First-principles data

crystal  space group  method  result
CuV$_2$O$_6$  #15  r2SCAN+U  V$_{zz}$ at the Cu nucleus -17.9 ×10²¹ V/m²; Cu quadrupolar asymmetry parameter η$_Q$ 0.05; magnitude of e²qQ/h at the Cu site 95.4 MHz; highest zero-field quadrupole resonance frequency of the Cu nuclei 47.7 MHz; V$_{zz}$ at the V nucleus 2.88 ×10²¹ V/m²; V quadrupolar asymmetry parameter η$_Q$ 0.99
Sc4PtCu3  P4/mmm  DFT (r2SCAN)  atomic volume 17.1 Å³ per atom